the gas-phase dissociation Zr(tBu)(OMe)3⁺ → Zr(OMe)3 + tBu⁺ was studied in ωB97M-V//ωB97X-D3(BJ) (remark: not checked against measurements), where its reaction energy for dissociation at 0 K equals 2.39 eV.
a Si vacancy near the interface of pseudomorphic Ge on Si(001) (4.8 Å into the Si from interface 1, at a site bonded to 4 Si) was studied in TASK (remark: one site in one model; shallow levels aren't counted), where its stable charge q for EV ≤ EF ≤ EC of Ge equals -2 e.
Within r²SCAN ΔSCF, Nb on the Ga site in zinc-blende GaP (charge +2, atom: Ga with 4 P at 2.35 to 2.43 Å, 3.9 Å from the defect) (remark: such values missed their lab check, which had only other elements; one k-point can split like atoms by about 0.3 eV) is found to have a Ga 2p core-electron binding energy shift (ΔCEBE) relative to the pristine lattice of 0.61 eV, an initial-state Ga 2p binding-energy shift with respect to the pristine crystal of 0.65 eV and a core-hole screening component of the gallium 2p XPS chemical shift vs. the defect-free crystal of -0.04 eV.
scandium- and hydrogen-doped tetragonal ZrO₂ (space group P42/nmc) with Sc on 6.25% of the cation sites and H on 3.12% of the anion sites (cell and ions relaxed to zero stress, single Zr₃₀Sc₂O₆₂H₂ SQS cell) was studied in GGA-PBEsol (remark: not checked against measurements), where its ε∞ (mean) equals 5.59.
Within a mean-field microkinetic model on rev-vdW-DF2 (worse than guessing on published processes), the WO₂Cl₂/CH₃CH(CH₃)OH thermal ALD process for W on W(110) (doses: 10 Pa for 2 s then 100 Pa for 10 s, with 5 s purges) (remark: this model missed its lab check; saturation is unsure, as dense layers rebuild the surface; no growth of W; that may be false, as this functional puts deposition too far uphill) is found to have a net areal density of W atoms added per cycle at 100 °C of 0.00 atoms/nm², a net areal density of W atoms added per cycle at 200 °C of 0.00 atoms/nm², a net areal density of W atoms added per cycle at 300 °C of 0.00 atoms/nm² and a net areal density of W atoms added per cycle at 400 °C of 0.00 atoms/nm².
Within PBE0-D3(BJ)/SMD//B3LYP-D4, the aqueous-phase oxidation of SiHF-Si at its Si-Si bond (edge site, H-passivated Si10 cluster, (100) model) by H₂O₂ with NH₃ (3 additional explicit water molecules, 1 M preassociated etchant, stepwise oxidation) (remark: this method missed its lab check; in ωB97M-V/SMD it lies below a neighboring minimum, so is no barrier from that side) is found to have a ΔG at 25 °C from the separated reactants to the first transition state (Si–O bond formation with hydrogen transfer) of 29.0 kJ mol⁻¹.
An In atom (neighbours O at 2.10, 2.17, 2.18, 2.20, 2.33 and 2.49 Å; nearest metal Zn at 3.01 Å; 2.93 Å from the defect) at interstitial H (charge +1; as a hydroxyl; nearest metals Zn at 2.5 Å, In at 2.8 Å, In at 2.9 Å, In at 3.0 Å and In at 3.0 Å) in amorphous In-Ga-Zn oxide (In:Ga:Zn = 10:1:1) was studied in r²SCAN ΔSCF (remark: not checked against measurements; a learned potential made the glass; the structure isn't a minimum in HSE06; includes a lasting rearrangement of the glass; without the cell's charged background, about 0.2 eV higher per unit of positive charge), where its ΔBE(In 3d) relative to the In mean in the defect-free film equals 0.47 eV.
Within HSE, Au on the Zn site in zinc-blende ZnS in F4̄3m (spin state with total moment 2 μB for defect charge +1 and 1 μB for defect charge 0) (remark: such values missed their lab check) is found to have an emission FWHM at 0 K for electron capture in charge state +1 of 0.19 eV.